Computed values

When the reaction O-H* + B(NMe2)3 → O-B(NMe2)2* + HNMe2 (first ligand exchange) on α-cristobalite SiO2(101) surface with 4.9 single silanol groups/nm² (1.63 nm² cell) is calculated with rev-vdW-DF2//r2SCAN+rVV10 (remark: not checked against measurements), the reactant adsorption energy (negative if bound) is -0.75 eV, the reaction energy with reactants and products at infinite separation is -0.38 eV, the final-state energy with the by-product desorbed, referenced to the isolated reactants (best site found) is -0.64 eV, the ΔE_rxn from separated reactants to products still adsorbed on the surface is -0.57 eV and the energy cost of releasing the product molecule from the surface into the gas phase is 0.20 eV.